Computed values

formula, space group, system, method, result
TiTa2C3, Immm, dilute Cd solute, r2SCAN meta-GGA, solution enthalpy ΔH_sol of cadmium 4.18 eV; enthalpy of solution of Cd at saturation 4.18 eV; Cd impurity relaxation volume Ω_rel 6.4 Å3
La3Ir2, R-3, dilute Cd solute, r2SCAN meta-GGA, solution enthalpy ΔH_sol of cadmium -0.66 eV; enthalpy of solution of Cd at saturation -0.26 eV; Cd impurity relaxation volume Ω_rel -2.4 Å3; solute–vacancy binding energy of cadmium 0.03 eV
Ta5B6, "Cmmm, No. 65", Cd at infinite dilution, r2SCAN meta-GGA, solution enthalpy ΔH_sol of cadmium 3.16 eV; enthalpy of solution of Cd at saturation 3.16 eV; Cd impurity relaxation volume Ω_rel 2.7 Å3
WMo, Fd-3m, dilute Cd solute, r2SCAN meta-GGA, solution enthalpy ΔH_sol of cadmium 2.08 eV; enthalpy of solution of Cd at saturation 2.08 eV; Cd impurity relaxation volume Ω_rel 2.9 Å3
Ir3Si2, "P-3m1, No. 164", Cd at infinite dilution, r2SCAN meta-GGA, solution enthalpy ΔH_sol of cadmium 2.18 eV; enthalpy of solution of Cd at saturation 2.22 eV; Cd impurity relaxation volume Ω_rel 7.4 Å3